amorphous InGaZnO4, O atom (neighbours Zn at 2.04 Å (which has 4 O), In at 2.11 Å (4 O), In at 2.16 Å (5 O), In at 2.22 Å (6 O); 3.15 Å from the defect) at an O vacancy (charge +1; the missing O was bonded to 1 In and 2 Ga; nearest metals Ga at 2.2 Å, In at 2.3 Å, Ga at 2.9 Å, In at 2.9 Å and Zn at 3.6 Å) by LAK on r2SCAN geometries (remark: not checked against measurements; a learned potential made the glass; this form is never the stable one in HSE06) → ¹⁷O isotropic hfcc -44.2 MHz, principal ¹⁷O HFCC (smallest in magnitude) -33.9 MHz, intermediate-magnitude principal value of the ¹⁷O hyperfine tensor -34.2 MHz, largest-magnitude ¹⁷O A-tensor principal component -64.4 MHz
cleavage of the Si-N bond in SiF3-N(SiH3)2 (a Si3N4 model cluster) by aqueous F⁻, 3 further explicit waters, etchant at 1 mol/L, associative path by LC-ωPBE-D3(BJ)/SMD//B3LYP-D4 (remark: this method missed its lab check; the change with temperature is unreliable; ωB97M-V's Si-N barriers are far below those from measured etch rates) → common logarithm of the transition-state theory (TST) rate per bond per second in 1 molar etchant at 80 °C 4.3
reaction of AlCl3 with SiH2Cl2 to form Al(SiHCl2)Cl2 and HCl in the gas phase by ωB97M-V//ωB97X-D3(BJ) → Eckart tunneling correction factor for the highest transition state at 100 °C 1.6, Eckart tunneling correction factor for the highest transition state at 200 °C 1.3, Eckart tunneling correction factor for the highest transition state at 300 °C 1.2, Eckart tunneling correction factor for the highest transition state at 400 °C 1.1
bare Cu(111) versus methylated amorphous SiO2 (a model of SiOCH), with 2.8 Si-CH3 and 1.4 OH per nm², initial uptake of TaCl5 after the inhibitor (dimethylamino)trimethylsilane (100 Pa; a layer with a one-molecule gap in each cell wherever it stays, which leaves SiOCH with none), precursor at 10 Pa by transition-state theory on r2SCAN+rVV10 (no better than guessing on published processes) (remark: this method missed its lab check on sticking probabilities; first steps on ideal surfaces, not a film's selectivity; one patch of a glass that a learned potential made; the slab may have a lower form; this approach missed its lab check on selectivity) → log10 of the uptake rate ratio of Cu(111) to SiOCH at 250 °C 1.3
gas-phase reaction InMe3(NMe3) → InMe3 + NMe3 by r2SCAN-D4//PBE0-D3(BJ) (remark: this method missed its lab check) → bond-breaking enthalpy at 298 K 79.2 kJ mol⁻¹
gas-phase electron-impact dissociative ionization e + GeF(NH2)2 → GeF(NH2)⁺ + NH2 + 2e by CCSD(T)//ωB97X-D3(BJ) (remark: not checked against measurements) → 0 K thermochemical limit for the reaction 11.09 eV
interstitial C atom beneath the IrSi(011) surface with Si termination, axes b < a < c, 1.3 C atoms/nm², most stable site 2.15 to 4.3 Å deep by RPBE on rescaled rev-vdW-DF2 geometries (remark: the same calculation in rev-vdW-DF2 missed its lab check on pure metals; a whole plane shifted sideways, so it may depend on the slab's size) → energy of absorption of carbon with respect to gaseous CH4 minus 2 H2 (negative when exothermic) 3.69 eV, energy referenced to carbon adsorbed on the surface 0.65 eV
hexagonal BN, fluorine at the nitrogen position by r2SCAN+rVV10 with HSE06 band edges (remark: an unsure finite-size correction; the host's gap may be too narrow) → transition level ε(+2/0) measured from the VBM 1.65 eV, transition level ε(+2/0) measured down from the CBM 3.86 eV
TiN (Fm-3m), N lattice sites left vacant at random, 5.8 per 100 lattice sites, or 12% of the N sites by DFT (PBEsol) → ρ 5.38 g/cc, volume change relative to the perfect crystal with the same number of lattice sites (uncertainty at least 0.5 percentage points) -0.3 %
the first intermediate in the aqueous cleavage of the Si-F bond of Si(OH)F2-F by water (helped by HF), 3 further explicit waters, etchant at 1 mol/L, associative path; at this point: adduct by ωB97M-V/SMD//B3LYP-D4 → Wiberg bond index of the Si–F bond to the leaving group 0.60, IAO partial charge of the central Si 2.04 e, charge of the departing F atom in the intrinsic atomic orbital basis -0.60 e
the gas-phase reaction GeCl4(NCMe) → GeCl4 + MeCN, NCMe: acetonitrile by ωB97M-V//PBE0-D3(BJ) (remark: not checked against measurements; a ligand is only loosely held) → bond-breaking enthalpy at 298 K 8.1 kJ mol⁻¹, ΔrG (298 K, 1 bar) -22 kJ mol⁻¹, ΔrG (500 K, 1 bar) -48 kJ mol⁻¹, ΔrG (700 K, 1 bar) -74 kJ mol⁻¹
α-quartz SiO2 (P3221), interstitial C, charge +1, spin 1/2, about C1 symmetry, nucleus: O with 1 C at 1.17 Å, part of the defect and with the most spin by DD-PBE0 on HSE06 geometries (remark: a lower, rearranged state exists) → ¹⁷O A_iso -44.0 MHz, ¹⁷O anisotropic HFCC A_aniso (A∥ = A_iso + 2A_aniso) -83.9 MHz, ¹⁷O quadrupolar coupling constant CQ -3.50 MHz, site spin magnetisation (Voronoi-cell integration) 0.492 electrons